Computed values

According to r²SCAN, WTiCSi (space group R3m) has an a-axis lattice constant of 3.074 angstrom, a unit-cell edge length c of 19.16 angstrom, a crystallographic density Dx of 8.638 g/cm^3 and a nearest-neighbor distance averaged over all atoms of 2.244 angstrom.
According to PBE+U, Co3TeO6 (space group P-1) has an a-axis lattice constant of 6.124 angstrom, a unit cell dimension b of 6.129 angstrom and a unit-cell edge length c of 6.150 angstrom.
According to PBE+D3(BJ), Si5C3 (space group R3m) (at 2 GPa) has an a-axis lattice constant of 2.705 angstrom, a unit-cell edge length c of 42.12 angstrom, a crystallographic density Dx of 3.292 g/cm^3, a nearest-neighbor distance averaged over all atoms of 1.874 angstrom, a d_min(Si–first shell) of 1.760 angstrom and a longest center-to-vertex distance in the Si coordination polyhedron of 2.764 angstrom.
At the rev-vdW-DF2 level, beta-tin selenide (-1% biaxial strain in the (010) plane) shows an a-axis lattice constant of 4.219 angstrom, a unit cell dimension b of 11.81 angstrom, a unit-cell edge length c of 4.236 angstrom, a crystallographic density Dx of 6.222 g/cm^3, a nearest-neighbor distance averaged over all atoms of 2.751 angstrom and a d_min(Se–first shell) of 2.751 angstrom. In the lab, unstrained SnSe (Pnma) shows a density of 6.18 g/cm³ (theoretical (fully dense) density).